Crystal	Space group	Case	Method	Remark	Result
Ca2NH	Fd-3m	neutral H self-interstitial (H_i), 32-atom cell, from the pure elements	DFT (LDA)	doubtful: it includes the strain energy of another functional's geometry	formation enthalpy 0.68 eV
A15 V3Al	-	As dopant on an Al site (As_Al), 1 in 8	DFT-PBEsol	-	N(E) within ~0.4 eV of EF 1.413 states/eV per atom; total spin moment per cell 0.000 Bohr magnetons; maximum atom-resolved spin moment 0.000 Bohr magnetons
CaBiS2Cl	C2/m	(100) surface, 19.7 Å film	hybrid DFT (HSE06)	-	electron affinity (EA) 3.86 eV
CaPbCu2As2F2	Imma	-	r2SCAN+SOC	-	N(E) within ~0.4 eV of EF 0.373 states/eV per atom